DFT (PBEsol) predicts that Ti diffusion along the Σ19 (331)[1-10] symmetric tilt grain boundary in fcc Al (remark: the same calculation in r2SCAN missed its lab check) has a segregation energy from its most stable site in bulk Al (negative if bound) of -0.03 eV.

RPBE gives silicon diffusion along the coincidence-site-lattice interface between aluminum (111) and titanium-terminated TiN(111) (matched at 13:12 surface cells, rotated by 16.1°, TiN strained by -1.7% and -1.7%) (remark: the same calculation in r2SCAN missed its lab check; an idealized interface) a segregation energy from its most stable site in bulk Al (negative if bound) of -0.50 eV.